## Ca₂Pt₂Cd intermetallic, (010) film, t ≈ 9 Å, outermost Pt atoms replaced with Au
DFT (r2SCAN) results
remark: doubtful
density of states within about 0.2 eV of the Fermi level: 0.449 states/eV per atom

## vanadium carbide (V₃C) [No. 62], (010) face, film thickness 9.8 Å
DFT (PBEsol) results
density of states within about 0.2 eV of the Fermi level: 1.000 states/eV per atom

## hafnium niobium silicide (HfNb₂Si₂) [No. 127], (100) face, film thickness 10.2 Å
hybrid DFT (HSE06) results
calculated band gap: 0.0 eV

## NiAl2, (100) film, about 13 Å thick ({111} on the underlying cubic axes), with In for the outermost Al
DFT (r2SCAN) results
remark: doubtful: the cells may differ in a second way, such as a distortion that only some of them made, so their differences needn't come from the stated change
work function: 4.1 eV